- hexagonal ZrCuPb (P6₃/mmc), biaxially strained by +2.4% in the (0001) plane: PBE lattice parameter a 4.700 Å, c-axis lattice parameter 6.370 Å, theoretical density 9.864 g/cc, mean distance to the closest neighbouring atom 2.858 Å, shortest bond length from Cu to its first coordination sphere 2.714 Å, longest Cu–neighbour distance in the first coordination sphere 2.714 Å
- Sb4S3Se3 (Pm), +1.2% biaxial strain in the (001) plane: PBE+D3(BJ) lattice parameter a 11.26 Å, lattice constant b 3.962 Å, c-axis lattice parameter 11.28 Å, theoretical density 5.412 g/cc, mean distance to the closest neighbouring atom 2.608 Å, shortest bond length from Sb to its first coordination sphere 2.492 Å
- KLaSn2O6 (P4/mmm): LDA lattice parameter a 4.008 Å, c-axis lattice parameter 8.105 Å, theoretical density 6.523 g/cc, mean distance to the closest neighbouring atom 2.164 Å, shortest bond length from K to its first coordination sphere 2.834 Å, longest K–neighbour distance in the first coordination sphere 3.048 Å
- rhombohedral In₆PAs₄Sb (R3): PBE lattice parameter a 7.605 Å, c-axis lattice parameter 21.64 Å, theoretical density 5.244 g/cc, mean distance to the closest neighbouring atom 2.659 Å
- hexagonal MoVS₄ (P6̄m2), biaxially strained by -2.4% in the (0001) plane: PBE+D3(BJ) lattice parameter a 3.069 Å, c-axis lattice parameter 11.93 Å, theoretical density 4.694 g/cc, mean distance to the closest neighbouring atom 2.352 Å, shortest bond length from S to its first coordination sphere 2.322 Å, longest S–neighbour distance in the first coordination sphere 2.382 Å
- orthorhombic ordered Ba₀.₅Sr₀.₅TiO₃ (Amm2), at 2 GPa: PBEsol lattice parameter a 7.827 Å, lattice constant b 5.554 Å, c-axis lattice parameter 5.559 Å, theoretical density 5.727 g/cc, mean distance to the closest neighbouring atom 2.075 Å, shortest bond length from Sr to its first coordination sphere 2.693 Å
- tetragonal TaVS₅ (I4mm): PBEsol lattice parameter a 6.257 Å, c-axis lattice parameter 11.10 Å, theoretical density 2.997 g/cc, mean distance to the closest neighbouring atom 2.214 Å, shortest bond length from S to its first coordination sphere 2.165 Å, longest S–neighbour distance in the first coordination sphere 2.338 Å
- monoclinic IrNi₇Si₈ (Cm), at 2 GPa: PBEsol lattice parameter a 10.33 Å, lattice constant b 6.644 Å, c-axis lattice parameter 5.632 Å, theoretical density 7.109 g/cc, mean distance to the closest neighbouring atom 2.280 Å, shortest bond length from Si to its first coordination sphere 2.240 Å
- monoclinic CrPdOSe (Pm), +1.6% axial strain in the [001] direction: LDA lattice parameter a 5.105 Å, lattice constant b 3.015 Å, c-axis lattice parameter 7.247 Å, theoretical density 7.786 g/cc, mean distance to the closest neighbouring atom 2.071 Å, shortest bond length from Pd to its first coordination sphere 2.056 Å
- orthorhombic Sr₂Zn₃O₅ (Immm), at 4 GPa: PBE lattice parameter a 3.346 Å, lattice constant b 4.219 Å, c-axis lattice parameter 18.43 Å, theoretical density 5.763 g/cc, mean distance to the closest neighbouring atom 2.123 Å
- rhombohedral CuAuZn₂Ge₂ (R3m), -1% axial strain in the [0001] direction: PBEsol lattice parameter a 4.152 Å, c-axis lattice parameter 20.43 Å, theoretical density 8.762 g/cc, mean distance to the closest neighbouring atom 2.479 Å, shortest bond length from Ge to its first coordination sphere 2.416 Å, longest Ge–neighbour distance in the first coordination sphere 3.099 Å
- tetragonal ordered Ba₀.₅Ca₀.₅WO₄ (I4̄), at 10 GPa: r2SCAN lattice parameter a 5.313 Å, c-axis lattice parameter 11.38 Å, theoretical density 6.955 g/cc, mean distance to the closest neighbouring atom 1.897 Å, shortest bond length from Ba to its first coordination sphere 2.566 Å, longest Ba–neighbour distance in the first coordination sphere 2.589 Å